{"formula": "Si dangling bond (back-bonded to two Ge and one Si) near the HfO2/SiO2/Si0.75Ge0.25(001) interface with Si0.75Ge0.25 strained to Si", "case": "0.6 Å into the Si0.75Ge0.25 from interface 4, the lower (001) face of Si0.75Ge0.25 against SiO2, total charge 0, reaction: Si-H + H′2 → Si-H′ + HH′", "xc": "hybrid DFT (HSE06)", "remark": "one path at one site in one model; more than one step, with one saddle converged; this method missed its lab check", "energy of the activated complex (ref. charge-neutral passivated site alone and free H2) [eV]": 3.19}
{"formula": "near-interface N dangling bond with two Si back bonds for Si3N4 on polar-oriented GaN", "case": "2.7 Å into the amorphous Si3N4 from interface 1, the Ga face, (0001), of GaN against Si3N4, total charge 0, reaction: N-H + H′2 → N-H′ + HH′", "xc": "r2SCAN+rVV10", "remark": "one path at one site in one model; the bonds that change differ from those named; more than one step, with one saddle converged; not checked against measurements", "energy of the activated complex (ref. charge-neutral passivated site alone and free H2) [eV]": 1.99}
{"formula": "N DB with two Si back bonds near the Si3N4/(001) Si interface", "case": "1.6 Å into the amorphous Si3N4 from interface 1, total charge 0, reaction: N-H + H′2 → N-H′ + HH′", "xc": "DFT (r2SCAN)", "remark": "one path at one site in one model; more than one step, with one saddle converged; not checked against measurements", "energy of the activated complex (ref. charge-neutral passivated site alone and free H2) [eV]": 2.83}